bare ruthenium (0001) substrate compared with a beta-Si<sub>3</sub>N<sub>4</sub> (0001) substrate exposing 6.0 OH and 6.0 NH sites per nm², initial uptake of bis(ethylcyclopentadienyl)ruthenium after the inhibitor butanal (100 Pa; a full layer wherever it stays), precursor gas at 10 Pa by transition-state theory on optB88-vdW//r²SCAN+rVV10 (no better than guessing on published processes) (remark: r2SCAN+rVV10 missed its lab check on sticking probabilities; first steps on ideal surfaces, not a film's selectivity; the slab has a lower form; this approach missed its lab check on selectivity; uptake on Ru(0001) is rough) → log10 of the uptake rate on Ru(0001) over that on hydroxylated Si<sub>3</sub>N<sub>4</sub> at 150 °C 8.1, log10 of the uptake rate on Ru(0001) over that on hydroxylated Si<sub>3</sub>N<sub>4</sub> at 250 °C 5.2, log10 of the uptake rate on Ru(0001) over that on hydroxylated Si<sub>3</sub>N<sub>4</sub> at 350 °C 3.3